Computed values

Within DFT-r2SCAN, tetragonal Hf-Ti-Ru compound Hf2TiRu [P4/mmm] is found to have a Hf 5d partial density of states at the Fermi level per eV per Hf atom of 0.79, a Ti 3d partial density of states at the Fermi level per eV per Ti atom of 1.11 and a Ru 4d partial density of states at the Fermi level per eV per Ru atom of 0.41.